DFT results

DFT-r2SCAN run on trigonal Hg3PF6 (space group P-31m) finished: volume-specific absorption cross-section σ_abs/V of a small sphere in H₂O (400–700 nm) = 83 μm²/μm³, volume-specific absorption cross-section σ_abs/V of a small sphere in H₂O (700–1350 nm) = 0.63 μm²/μm³
DFT-r2SCAN run on orthorhombic ErPtZn intermetallic (space group Pnma) finished: volume-specific absorption cross-section σ_abs/V of a small sphere in H₂O (400–700 nm) = 20 μm²/μm³, volume-specific absorption cross-section σ_abs/V of a small sphere in H₂O (700–1350 nm) = 4.7 μm²/μm³